Compound & Case & Theory & Remark & Magnitude of the difference between its faces' vacuum levels [eV] \\
\hline
a free-standing (001) film of 6 cation layers cut from tetragonal (P42/nmc) Hf0.5Zr0.5O2 & indexed on a 3.6 × 3.6 × 5.2 Å cell, Hf and Zr in alternate planes, with 1 × (O replaced by NH) on each face per 26 Å² cell & r²SCAN on r²SCAN+rVV10 geometries & not checked against measurements; sensitive to the arrangement of H & 0.00 \\
free-standing HfO₂ slab (parent phase: polar orthorhombic Pca21, orientation: (100), cation layers: 4) & polar axis [001], H₂O-covered surfaces (2 H₂O/25 Å² each) & PBEsol on r²SCAN+rVV10 geometries & not checked against measurements; sensitive to the arrangement of H & 0.00 \\
free-standing (112) slab of tetragonal (P42/nmc) ZrO₂ with 8 cation layers & hkl in the 3.6 × 3.6 × 5.2 Å cell setting, 3 HCl/37 Å² adsorbed on each face & r²SCAN on r²SCAN+rVV10 geometries & not checked against measurements; it may have no barrier to the lower form; sensitive to the arrangement of H; only metastable & 0.00 \\